Crystal & Symmetry & System & Theory & Ionization potential [eV] \\
\hline
Pb4S2SeTe & R-3m & (10-10) surface, 5.0 Å film & AM05 & 4.8 \\
(110)-oriented SnPb3Se4 surface & P4/mmm & 6.1-Å-thick slab & DFT (LDA) & 4.6 \\